{"compound": "PrNiSi", "space_group": "P4/nmm, #129", "method": "HSE", "computed band gap [eV]": 0.00}